Simulation summary

## HgAu₂GeTe₄ (No. 121), uniaxially strained by +1% along [100], zero transverse strain
OFR2 results
N(E) within ~0.2 eV of E_F: 0.140 states/eV per atom

## PbGe7 (P3m1)
r2SCAN results
N(E) within ~0.2 eV of E_F: 0.119 states/eV per atom

## TaNi5 (F-43m), -1.2% uniaxial strain along [111]
r2SCAN results
N(E) within ~0.2 eV of E_F: 0.686 states/eV per atom
strain energy: 1.696 meV/atom
σ_uniaxial (tensile > 0): -3.980 GPa

## AuGeBi (P3m1)
HSE06 results
N(E) within ~0.2 eV of E_F: 0.340 states/eV per atom
average electron speed at the Fermi level: 10.87 10⁵ m/s

## Cu₂Ti (No. 191)
HSE06 results
N(E) within ~0.2 eV of E_F: 0.553 states/eV per atom
average electron speed at the Fermi level: 5.255 10⁵ m/s
G_VRH: 60.60 GPa
polycrystalline Young's modulus (Hill): 158.4 GPa
c11: 249.9 GPa
c12: 93.98 GPa

## SnNi₆As (No. 123)
r2SCAN results
N(E) within ~0.2 eV of E_F: 0.608 states/eV per atom

## WNbAsP (No. 44)
TM results
N(E) within ~0.2 eV of E_F: 0.412 states/eV per atom
average electron speed at the Fermi level: 4.756 10⁵ m/s

## IrTi₅ (No. 65)
r2SCAN+SOC results
N(E) within ~0.2 eV of E_F: 1.226 states/eV per atom

## Al₅Mo₃ (No. 65), fixed Ta₃Al₅ cell
LDA results
N(E) within ~0.2 eV of E_F: 0.832 states/eV per atom

## CuIrTi (No. 63), fixed ZrIrCu cell
HSEsol+SOC results
N(E) within ~0.2 eV of E_F: 0.521 states/eV per atom

## orthorhombic MoB, +3.6% biaxial (100) strain at constant perpendicular cell length
HSE06 results
N(E) within ~0.2 eV of E_F: 0.372 states/eV per atom
average electron speed at the Fermi level: 6.962 10⁵ m/s
strain energy: 61.43 meV/atom
mean in-plane stress σ_∥ (positive = tensile): 24.71 GPa

## PtAg (No. 129), fixed RuPt cell
SOGGA results
N(E) within ~0.2 eV of E_F: 0.784 states/eV per atom
average electron speed at the Fermi level: 4.510 10⁵ m/s
directionally averaged bare plasma frequency: 6.607 eV
basal-plane Drude plasma energy ħω_p: 7.348 eV
ρ × λ (directional average): 7.446 10⁻¹⁶ Ω m²
in-plane ρ_0 × λ (⊥ c): 5.950 10⁻¹⁶ Ω m²

## Cu2CdSnSTe3 (Cm), at 2 GPa
LDA results
N(E) within ~0.2 eV of E_F: 0.045 states/eV per atom

## Y2AgAuTe (P-6m2), at 3 GPa
HISS results
N(E) within ~0.2 eV of E_F: 0.737 states/eV per atom

## PbGeSi₃ (No. 160)
HSEsol results
N(E) within ~0.2 eV of E_F: 0.089 states/eV per atom

## SnAl₂Mn₃ (No. 164)
HSE06 results
remark: doubtful: it relaxed to a cell whose proportions differ from the given one's by over 8%
N(E) within ~0.2 eV of E_F: 0.460 states/eV per atom
spin polarization near E_F: -39.49 %
maximum local spin moment: 4.270 μB

## TiCo₂Si₂ (No. 139), fixed Co₂HfSi₂ cell
r2SCAN+SOC results
N(E) within ~0.2 eV of E_F: 0.523 states/eV per atom

## HfNbMo2 (P4/mmm)
r2SCAN results
N(E) within ~0.2 eV of E_F: 1.114 states/eV per atom
average electron speed at the Fermi level: 4.711 10⁵ m/s
directionally averaged bare plasma frequency: 7.202 eV
basal-plane Drude plasma energy ħω_p: 7.252 eV
Drude plasma frequency for light polarized along c: 7.101 eV
ρ × λ (directional average): 5.874 10⁻¹⁶ Ω m²

## Ba2PtAu (Amm2), at 6 GPa
HSE06 results
N(E) within ~0.2 eV of E_F: 0.504 states/eV per atom
average electron speed at the Fermi level: 5.459 10⁵ m/s

## NiIrV₆ (No. 200)
rev-vdW-DF2 results
N(E) within ~0.2 eV of E_F: 0.995 states/eV per atom

## TaCr (Pm-3m)
r2SCAN results
N(E) within ~0.2 eV of E_F: 1.002 states/eV per atom
average electron speed at the Fermi level: 4.768 10⁵ m/s
G_VRH: 55.32 GPa
polycrystalline Young's modulus (Hill): 153.9 GPa
c11: 375.4 GPa
c12: 164.7 GPa

## CoZr₂ (No. 139), fixed Ti₂Co cell
WC results
N(E) within ~0.2 eV of E_F: 0.896 states/eV per atom
average electron speed at the Fermi level: 3.593 10⁵ m/s

## SnAuBa (No. 194)
PBEsol results
N(E) within ~0.2 eV of E_F: 1.089 states/eV per atom
G_VRH: 16.08 GPa
polycrystalline Young's modulus (Hill): 43.29 GPa
c11: 89.95 GPa
c12: 57.81 GPa
c13: 32.69 GPa

## HfNb3CN3 (P3m1)
HISS+SOC results
N(E) within ~0.2 eV of E_F: 0.326 states/eV per atom